Simulation summary

compound & symmetry & system & method & remark & result \\
\hline
α-cristobalite SiO2(101) with 4.9 single silanols per nm² & - & those unreacted O-H bonds that were held in place (5 per cell) around the step O-HfCl3* + H → O-HfCl2* + HCl (earlier: HfCl4 binds at O-H and loses Cl as HCl), 1.6 nm² cell & finite-field PBEsol & not checked against measurements; each bond is taken as a local mode & total IR intensity of their stretching modes before the reaction step (electric field normal to the surface) 162 km/mol \\
amorphous GaZnO_x (Ga/Zn = 1/2) & - & O atom (of a hydroxyl; neighbours Ga at 1.91 Å (which has 4 O), Zn at 2.02 Å (4 O); H at 0.984 Å; 0.98 Å from the defect) at interstitial H (charge +1; as a hydroxyl; nearest metals Ga at 2.5 Å, Zn at 2.5 Å, Zn at 2.8 Å, Ga at 3.0 Å and Zn at 3.3 Å) & LAK on r2SCAN geometries & such values missed their lab check; a learned potential made the glass; includes a lasting rearrangement of the glass & ¹⁷O quadrupolar coupling constant C_Q 7.00 MHz; η (EFG) 0.59 \\
amorphous Hf2Si2O5N2 & - & reaction Si-N + H2 → Si-H + H-N of one molecule with one Si-N bond, at one 1.71 Å bond picked for a low transition state, with the attacked Si bonded to 2 O and 2 N, and the leaving N to 1 Si and 3 Hf at angles of 84°, 123° and 134° to the bond, in the product & r2SCAN+rVV10 & a learned potential made the glass; other bonds change too; the attacked bond doesn't fully break & Bader charge on the attacked Si atom 3.13 e; atoms-in-molecules (AIM) net charge of the leaving nitrogen -1.73 e; Bader charge of the molecule's attacking hydrogen -0.69 e; QTAIM charge of the transferred H atom 0.40 e \\
Be-doped AlP (F-43m, 3.8×10²⁰ cm⁻³, 1.56% of Al sites substituted) & - & periodic dopants in charge state q = 0, undoped lattice parameters from r2SCAN, w/o SOC & DFT-r2SCAN & not checked against measurements & E_VBM − EF of the pure host at equal hole concentration with a homogeneous compensating background charge 0.080 eV \\
monoclinic hafnium oxide & - & Nb on the Hf site complexed with Sn on the Hf site, charge -2, spin 1/2, about C1 symmetry, nucleus: Nb with 7 O at 1.95 to 2.28 Å, part of the defect and with the most spin & PBEsol on HSE06 geometries & transition-metal guests' couplings missed their lab check; much of the isotropic part may be the PAW potential's error; the PAW potential put a test molecule's isotropic part far off; the orbital term is left out, and may be large & isotropic part of the ⁹³Nb hyperfine tensor -149 MHz \\
hydrogen ingress at the (100) face of rhodium & - & 15.5 H/nm² adlayer (9/cell), weakest-bound atom, subsurface ≤ 2.15 Å deep → 2.15–4.3 Å deep, most stable site of each range, rest on the surface & rev-vdW-DF2 & not checked against measurements & overall activation barrier Ea (not ZPE-corrected) 0.38 eV; barrier zero-point correction ΔZPE 0.08 eV; ν0(300 °C) 6e+12 s⁻¹ \\
iPr-amd ligand loss from adsorbed Al(iPr-amd)(CH3), giving Al(CH3)* + iPr-amd* on Al-terminated Ni2Al3(10-11) & - & iPr-amd: N,N'-diisopropylacetamidinate & harmonic transition-state theory on RPBE//rev-vdW-DF2 & DFT didn't follow the whole path & log10 k_fwd (s⁻¹) at 200 °C -1.6; log10 k_fwd (s⁻¹) at 300 °C 0.9; log10 k_fwd (s⁻¹) at 400 °C 2.6; 300 °C reverse rate constant per site at unit coverages, log10(k/s⁻¹) -7.6 \\
SiH3SiH2 adsorbed on Si-terminated CoSi2(111) precovered with 2.7 Me-amd per nm² & - & 1.49 nm² cell, Me-amd: N,N'-dimethylacetamidinate & r2SCAN+rVV10//rev-vdW-DF2 & the same calculation in rev-vdW-DF2 missed its lab check on clean surfaces; the layer rearranges into a higher form than its reference, and a lower one may exist; the layer has a lower arrangement that the search missed & ΔE_form (ref. SiH4(g) and H2(g)) -0.50 eV \\
4H-silicon carbide & P63mc, No. 186 & Cl on the C site complexed with a N interstitial defect, most stable configuration of each charge state & DFT-r2SCAN & not checked against measurements & minimum eigenvalue of the elastic dipole tensor P(q = -1), electron chemical potential at the VBM (positive for a defect that expands the host) 11.4 eV; intermediate principal value of the elastic dipole tensor (positive = expansive) for charge state -1, Fermi level at the VBM 14.4 eV; highest elastic dipole principal value for the defect with charge -1, Fermi level at the top of the valence band (expansion positive) 50.1 eV \\
bare Ir(111) & - & W atom (in Cl4W; bonded to 4 Cl, and to 2 Ir of the surface) of the adsorbed product of the step WCl5 → WCl4* + Cl*, coverage 0.98 per nm² & RPBE ΔSCF on r2SCAN+rVV10 geometries & its lab check passed, but had no case like this; its calibration, in a metal, may not carry over; the product may have lower forms; about the mean of a spin-split line; less sure for a transition metal in a compound & EB(W 4f7/2) (EF = 0, calibrated to one experimental line) 32.39 eV \\
an extra Mg atom in borophosphosilicate glass with three B and two P to 14 Si & - & charge +1, Fermi level at mid-gap, mean over cells' lowest sites & DD-PBE0 on r2SCAN geometries & not checked against measurements; the glass is a bond-switching model; charge or spin leaves the guest in some cells & solution energy referenced to the isolated Mg atom -2.40 eV \\
RhCl3 adsorbed on Si-terminated MnP-type RhSi(011) (axes b < a < c) precovered with 7.6 CH3 per nm² & - & 1.58 nm² surface supercell & r2SCAN+rVV10//rev-vdW-DF2 & the same calculation in rev-vdW-DF2 missed its lab check on clean surfaces; the layer rearranges into a higher form than its reference, and a lower one may exist; the search may have missed a lower arrangement of the layer & adsorption energy E_ads (negative = bound) -2.67 eV \\
2H-MoS2 & P63/mmc & interstitial H, net spin 1 μB at charge 0 and 0 μB at charge -1 & DFT-r2SCAN & this method missed its lab check & trap level Et − Ev (0/1-) 0.85 eV; trap depth Ec − Et (0/1-) 0.14 eV \\
a-In–Ga–Zn–O with cation ratio In:Ga:Zn = 5:1:6 & - & Zn atom (neighbours O at 1.95, 1.97 and 2.04 Å; H at 1.61 Å; nearest metal Zn at 2.80 Å; 1.61 Å from the defect) at an O vacancy holding two H (charge 0; as two H on metals; the missing O was bonded to 1 In and 2 Zn; nearest metals Zn at 1.9 Å, In at 2.1 Å, Zn at 2.1 Å, Zn at 2.8 Å and Zn at 3.0 Å) & LAK on r2SCAN geometries & such values missed their lab check; a learned potential made the glass; includes a lasting rearrangement of the glass; the sign means little, as η is near 1 & ⁶⁷Zn NMR quadrupolar coupling parameter C_Q -15.8 MHz; η (EFG) 0.95 \\
wurtzite gallium nitride & P63mc, No. 186 & Fe on the Ga site complexed with Sn on the Ga site, charge 0, spin 2, about Cs symmetry, nucleus: Ga with 4 N at 1.91 to 1.96 Å, 3.13 Å from the atom with the most spin, mean of 2 alike & r2SCAN on HSE06 geometries & the isotropic part lacks core polarization; in a test radical the isotropic part was over 25% off the all-electron value & Fermi contact term for ⁶⁹Ga 12.2 MHz; b(⁶⁹Ga) (axial hf term, A∥ = a + 2b) 0.75 MHz \\
atomic H adsorbed on Ru(0001) precovered with 1.3 cod per nm² & - & 1.59 nm² cell, cod: 1,5-cyclooctadiene & r2SCAN+rVV10//rev-vdW-DF2 & the same calculation in rev-vdW-DF2 missed its lab check on clean surfaces; the clean surface's cell may differ in width & adsorption energy relative to that on the clean surface (positive = destabilized) 0.01 eV \\
a free-standing (100) film of 6 cation layers cut from cubic (fluorite, Fm-3m) CeO2 & - & at -2% biaxial strain, bare & HSE06 on r2SCAN+rVV10 geometries & this method missed its lab check; the k-mesh can miss a band edge & ionisation potential from the bulk valence band maximum averaged over the two faces 8.38 eV \\
Ag_1 on Nb(100) & - & - & transition-state theory on r2SCAN+rVV10 & this method missed its lab check on barriers & rate constant k_hop(25 °C) per path, easiest direction 1800 s⁻¹; rate constant k_hop(100 °C) per path, easiest direction 110000 s⁻¹; rate constant k_hop(250 °C) per path, easiest direction 1.3e+07 s⁻¹; rate constant k_hop(400 °C) per path, easiest direction 1.8e+08 s⁻¹ \\
dissociation of adsorbed CHOH into COH* and H* on Al-terminated ZrAl3(110) (D0₂₃ structure) & - & - & rev-vdW-DF2 & this method missed its lab check & barrier height from the adsorbed reactant to the transition state 1.06 eV \\
amorphous InGaZnO4 surface model (OH coverage = 6.9 nm⁻²) & - & band of the Ga-O stretch of OH bonded to Ga (one mode per cell) at the reacting site after the step O-AlCl2* + H2O → O-AlCl(OH)* + HCl (earlier: AlCl3 monomer binds at O-H and loses Cl as HCl), 1.2 nm² supercell & rev-vdW-DF2 & one small patch, and a learned potential made the glass; the product may have lower forms & average length of the bonds undergoing the stretching vibration 1.845 Å \\
ordered AlSb0.75As0.25 & P-43m, No. 215 & Cr on the Al site, alloy with an ordered atomic arrangement & r2SCAN+rVV10 with HSE06 band edges & this method missed its lab check & most positive stable charge state 1 e; lower limit of the stable charge states -1 e \\
beta-gallium oxide & - & Se on the O site, at the O site with 4 Ga neighbors (average distance 2.01 Å), spin moment 0 μB in the +4 charge state and 1 μB in the +3 charge state, with the +3 charge state in a metastable structure & r2SCAN + one-dimensional multiphonon theory with HSE06 coupling & it has rearranged away from the named sites; one charge is never the lowest (negative U); an unsure charge correction; from an extrapolated curve; other routes probably dominate; such values missed their lab check badly, and real capture can be far faster & direct multiphonon-emission cross section for conduction-band electron capture at 300 K, q = +4 1.8e-16 cm² \\
polar Pca2₁ HfO2 containing Sc on 12.5% of cation sites together with compensating O-site vacancies on 3.12% of O sites & - & film orientation (001), biaxial strain 0%, alloy model: one Hf28Sc4O62 SQS, domain state: single, tensor axes: 1 = long axis, 3 = P direction from the fluorite reference & DFT (LDA) & not checked against measurements & elastic stiffness coefficient c11 (Voigt notation) 392 GPa; elastic stiffness coefficient c22 (Voigt notation) 401 GPa; elastic stiffness coefficient c33 (Voigt notation) 396 GPa; elastic stiffness coefficient c23 (Voigt notation) 139 GPa; elastic stiffness coefficient c13 (Voigt notation) 128 GPa; elastic stiffness coefficient c12 (Voigt notation) 161 GPa \\
single Mo adatom on the Cu_0.75Cr_0.25 top layer of Cu(100) & - & - & DFT-PBEsol & not checked against measurements; the search for paths was incomplete; a lower route may have been missed; a saddle lies slightly off the traced path; functionals disagree on its spin; the added element's arrangement is assumed & lowest-barrier direction's hop activation energy 1.546 eV; Ea for hopping along the second-fastest diffusion direction 1.589 eV; adatom–substrate atom exchange barrier 0.648 eV \\
subsurface interstitial B under the Si-terminated PtSi(011) surface & - & axes b < a < c, 1.3 B atoms/nm², most stable site up to 2.37 Å deep & rev-vdW-DF2 & a host atom moved far off its site & z(B) − z(top atoms of clean surface) -1.13 Å; r(B–nearest Si) 2.01 Å; r(B–nearest Pt) 2.04 Å; q_Bader(B) -0.75 e \\
amorphous InGaO_x (In/Ga = 1/5) & - & Ga atom (neighbours O at 1.88, 1.90, 1.94, 1.95 and 1.96 Å; nearest metal Ga at 2.91 Å; 2.62 Å from the defect) at interstitial H (charge +1; as a hydroxyl; nearest metals Ga at 2.3 Å, Ga at 2.5 Å, Ga at 2.6 Å, Ga at 2.7 Å and Ga at 2.9 Å) & DFT-r2SCAN & such values missed their lab check; a learned potential made the glass & ⁷¹Ga quadrupole coupling constant (C_Q) 20.3 MHz; η (EFG) 0.35 \\
iridium oxide (IrO2) & P42/mnm, No. 136 & bound N–vacancy pair, with the vacancy on the O site,, N coordination: 3 Ir + 1 O & DFT-r2SCAN & - & closest N-Ir contact 1.89 Å; closest N-O contact 2.43 Å; N–vacancy distance (vacancy on the nearest ideal O site) 0.01 Å \\
the second transition state in the aqueous cleavage of the Al-N bond of Al(OH)F(H2O)-NHAl(OH)2(H2O) (a cluster model of AlN) by HCl & - & 3 further explicit waters, etchant at 1 mol/L, its parts already together, a path on which the metal first binds the new group; at this point: Al-N breaks and H transfer & ωB97M-V/SMD//B3LYP-D4 & - & Al-N WBO (bond to leaving group) 0.06; IAO-derived charge of the aluminum center 1.42 e; IAO partial charge of the leaving nitrogen atom -1.10 e \\
bare Mo(110) & - & C atom (bonded to 3 H and N; C-N 1.45 Å) of intact adsorbed Mo(NMe2)4, coverage 0.89 per nm² & r2SCAN on r2SCAN+rVV10 geometries & partly dissociated, with a bond stretched by over 18% & Bader effective charge of carbon in the ground state 0.35 e \\
gas-phase reaction WO2Cl2 + CH3C(O)OH → WO2(CH3C(O)O)Cl + HCl & - & - & ωB97X-D3(BJ) & - & W–Cl bond distance (reacting bond, first reactant) 2.25 Å; MBO of the reacting W–Cl bond in reactant 1 1.09; W partial charge in the first reactant (Hirshfeld scheme) 0.78 e; length of the reacting H–O bond in the second reactant 0.97 Å; Mayer bond order of the second reactant's reacting hydrogen–oxygen bond 0.95 \\
Ta & Im-3m & randomly placed Pd atoms on Ta sites, 12.0 per 100 lattice sites, atoms at rest, averaged over directions & r2SCAN + Kubo-Greenwood on PBEsol geometries & - & residual resistivity ρ0 51.3 μΩ-cm; residual resistivity per unit defect concentration 4.3 μΩ cm per % of sites \\
silicon-I & - & In on a lattice site complexed with a Cr interstitial defect, charge +1, spin 2, about Cs symmetry, nucleus: Si with 3 Si at 2.34 to 2.37 Å, 1 In at 2.58 Å and 1 Cr at 2.85 Å, 2.85 Å from the atom with the most spin & PBEsol on HSE06 geometries & the isotropic part lacks core polarization & ²⁹Si isotropic hyperfine coupling constant -2.66 MHz; ²⁹Si anisotropic hyperfine parameter b (with A∥ = a + 2b) -2.26 MHz \\